Simulation summary

We ran r2SCAN on Ga2CuAuTe4 (space group I-42m) and found that its volume is 28.7 Å³/atom.
When Au2IrCoSr8 (space group I4/mmm) is calculated with PBEsol, the volume is 32.8 Å³/atom.